Simulation summary

zinc-blende SiGe [F-43m], P on Si's site next to a vacancy of Ge, an ordered alloy, net spin 1 μB at charge 0 and 0 μB at charge -1
functional: HSE06
remark: the same atoms are lower as another defect; such values missed their lab check
relaxation energy (charge 0, from the geometry of charge -1): 0.18 eV
Huang Rhys factor (charge 0, from the geometry of charge -1): 14
effective phonon energy (charge 0, along the 0/-1 configuration coordinate): 13 meV
relaxation energy (charge -1, from the geometry of charge 0): 0.39 eV
Huang Rhys factor (charge -1, from the geometry of charge 0): 23
effective phonon energy (charge -1, along the 0/-1 configuration coordinate): 17 meV

cubic BAs [F-43m], Ni on B's site, net spin 2 μB at charge -1 and 1 μB at charge -2
functional: HSE06
remark: such values missed their lab check
relaxation energy (charge -1, from the geometry of charge -2): 0.15 eV
Huang Rhys factor (charge -1, from the geometry of charge -2): 7.6
effective phonon energy (charge -1, along the -1/-2 configuration coordinate): 20 meV
relaxation energy (charge -2, from the geometry of charge -1): 0.13 eV
Huang Rhys factor (charge -2, from the geometry of charge -1): 6.7
effective phonon energy (charge -2, along the -1/-2 configuration coordinate): 19 meV

ZrSiO4 [I41/amd], vacancy of Si, net spin 2 μB at charge 0 and 1 μB at charge -1
functional: DD-r2SCAN
remark: the same atoms are lower as another defect; such values missed their lab check
relaxation energy (charge 0, from the geometry of charge -1): 1.44 eV
Huang Rhys factor (charge 0, from the geometry of charge -1): 35
effective phonon energy (charge 0, along the 0/-1 configuration coordinate): 36 meV
relaxation energy (charge -1, from the geometry of charge 0): 1.67 eV
Huang Rhys factor (charge -1, from the geometry of charge 0): 34
effective phonon energy (charge -1, along the 0/-1 configuration coordinate): 44 meV

diamond cubic Si [Fd-3m], substitutional O impurity (O(Si)), total spin moment of 1 μB in the +1 charge state and 0 μB in the 0 charge state
functional: HISS
remark: it has rearranged away from the named sites; a lower electronic state was found; such values missed their lab check
relaxation energy (charge 0, from the geometry of charge +1): 0.36 eV

zinc-blende GaP, Ga self-interstitial (Ga(i)), total spin moment of 0 μB in the +3 charge state and 1 μB in the +2 charge state
functional: DD-r2SCAN
remark: such values missed their lab check
relaxation energy (charge +3, from the geometry of charge +2): 0.13 eV
Huang Rhys factor (charge +3, from the geometry of charge +2): 4.3
effective phonon energy (charge +3, along the +3/+2 configuration coordinate): 29 meV
relaxation energy (charge +2, from the geometry of charge +3): 0.13 eV
Huang Rhys factor (charge +2, from the geometry of charge +3): 4.0
effective phonon energy (charge +2, along the +3/+2 configuration coordinate): 30 meV

B1 MgO, substitutional Hf on the Mg site (Hf(Mg)), total spin moment of 1 μB in the +1 charge state and 2 μB in the 0 charge state
functional: r2SCAN
remark: from an extrapolated curve; such values missed their lab check
relaxation energy (charge 0, from the geometry of charge +1): 1.16 eV
Huang Rhys factor (charge 0, from the geometry of charge +1): 18

w-AlN, B–H complex (B(Al)–H(i)), total spin moment of 0 μB in the +1 charge state and 1 μB in the 0 charge state
functional: r2SCAN
remark: one charge is never the lowest (negative U); such values missed their lab check
relaxation energy (charge +1, from the geometry of charge 0): 1.23 eV
Huang Rhys factor (charge +1, from the geometry of charge 0): 15
effective phonon energy (charge +1, along the +1/0 configuration coordinate): 79 meV
relaxation energy (charge 0, from the geometry of charge +1): 0.80 eV
Huang Rhys factor (charge 0, from the geometry of charge +1): 11
effective phonon energy (charge 0, along the +1/0 configuration coordinate): 69 meV

wurtzite GaN [P63mc], Ca on Ga's site next to P on N's site, net spin 0 μB at charge +3 and 1 μB at charge +2, in a metastable form at charge +3
functional: r2SCAN
remark: it has rearranged away from the named sites; one charge is never the lowest (negative U); the same atoms are lower as another defect; one charge would lose its carrier to a band; such values missed their lab check
relaxation energy (charge +3, from the geometry of charge +2): 0.40 eV
Huang Rhys factor (charge +3, from the geometry of charge +2): 12
effective phonon energy (charge +3, along the +3/+2 configuration coordinate): 25 meV
relaxation energy (charge +2, from the geometry of charge +3): 0.47 eV
Huang Rhys factor (charge +2, from the geometry of charge +3): 14
effective phonon energy (charge +2, along the +3/+2 configuration coordinate): 26 meV

zinc-blende GaAs [F-43m], S on As's site next to a vacancy of As, net spin 0 μB at charge 0 and 1 μB at charge -1
functional: DD-r2SCAN
remark: the same atoms are lower as another defect; it has rearranged away from the named sites; such values missed their lab check
relaxation energy (charge 0, from the geometry of charge -1): 0.39 eV
relaxation energy (charge -1, from the geometry of charge 0): 0.84 eV

4H-SiC [P6_3mc], C–Cl complex (C(Si)–Cl(C)), C_h–Si_k site pair, total magnetization 1 μ_B (q = 0) and 0 μ_B (q = -1)
functional: HSE06
remark: the same atoms are lower as another defect; depends on the cell's size; such values missed their lab check
relaxation energy (charge 0, from the geometry of charge -1): 0.55 eV
Huang Rhys factor (charge 0, from the geometry of charge -1): 8.9
effective phonon energy (charge 0, along the 0/-1 configuration coordinate): 57 meV
relaxation energy (charge -1, from the geometry of charge 0): 0.43 eV
Huang Rhys factor (charge -1, from the geometry of charge 0): 6.6
effective phonon energy (charge -1, along the 0/-1 configuration coordinate): 59 meV

Si2N2O [Cmc21], O on N's site, net spin 1 μB at charge -2 and 0 μB at charge -3
functional: HSE06
remark: one charge is never the lowest (negative U); such values missed their lab check
relaxation energy (charge -2, from the geometry of charge -3): 1.77 eV
relaxation energy (charge -3, from the geometry of charge -2): 1.30 eV

beta-Si3N4 [P6_3/m], Hf–vacancy complex (Hf(Si)–V(N)), at the N site with 3 Si neighbors (average distance 1.73 Å), spin moment 0 μB in the +1 charge state and 1 μB in the 0 charge state
functional: HSE06
remark: such values missed their lab check
relaxation energy (charge +1, from the geometry of charge 0): 0.83 eV
Huang Rhys factor (charge +1, from the geometry of charge 0): 21
effective phonon energy (charge +1, along the +1/0 configuration coordinate): 33 meV
relaxation energy (charge 0, from the geometry of charge +1): 0.88 eV
Huang Rhys factor (charge 0, from the geometry of charge +1): 21
effective phonon energy (charge 0, along the +1/0 configuration coordinate): 35 meV

HfZrO4 [Pc], substitutional Au on the Hf site (Au(Hf)), total spin moment of 0 μB in the +1 charge state and 1 μB in the 0 charge state
functional: DD-r2SCAN
remark: such values missed their lab check
relaxation energy (charge +1, from the geometry of charge 0): 1.43 eV
Huang Rhys factor (charge +1, from the geometry of charge 0): 38
effective phonon energy (charge +1, along the +1/0 configuration coordinate): 33 meV
relaxation energy (charge 0, from the geometry of charge +1): 1.74 eV
Huang Rhys factor (charge 0, from the geometry of charge +1): 61
effective phonon energy (charge 0, along the +1/0 configuration coordinate): 25 meV

monoclinic HfO2 [P2_1/c], Si–W complex (Si(Hf)–W(Hf)), total magnetic moment 2 μB for q = 0 and 1 μB for q = -1, metastable configuration at q = -1
functional: HISS
remark: such values missed their lab check
relaxation energy (charge 0, from the geometry of charge -1): 1.10 eV
Huang Rhys factor (charge 0, from the geometry of charge -1): 36
effective phonon energy (charge 0, along the 0/-1 configuration coordinate): 25 meV
relaxation energy (charge -1, from the geometry of charge 0): 0.90 eV
Huang Rhys factor (charge -1, from the geometry of charge 0): 30
effective phonon energy (charge -1, along the 0/-1 configuration coordinate): 23 meV

hexagonal La2O3, substitutional Si on the La site (Si(La)), total spin moment of 0 μB in the +1 charge state and 1 μB in the 0 charge state
functional: DD-r2SCAN
remark: one charge is never the lowest (negative U); depends on the cell's size; from an extrapolated curve; such values missed their lab check
relaxation energy (charge 0, from the geometry of charge +1): 0.98 eV
Huang Rhys factor (charge 0, from the geometry of charge +1): 31

InGaZnO4 [P2/m], Mg–N complex (Mg(Zn)–N(O)), cations ordered, O site, first shell of 2 Ga + 2 Zn with mean distance 1.99 Å, m_tot = 1 μB at q = +2 and 0 μB at q = +1, metastable (not lowest-energy) state at q = +1
functional: HSE06
remark: one charge is never the lowest (negative U); the pair isn't bound at some charges; such values missed their lab check
relaxation energy (charge +2, from the geometry of charge +1): 1.27 eV
Huang Rhys factor (charge +2, from the geometry of charge +1): 31
effective phonon energy (charge +2, along the +2/+1 configuration coordinate): 37 meV
relaxation energy (charge +1, from the geometry of charge +2): 1.31 eV
Huang Rhys factor (charge +1, from the geometry of charge +2): 35
effective phonon energy (charge +1, along the +2/+1 configuration coordinate): 34 meV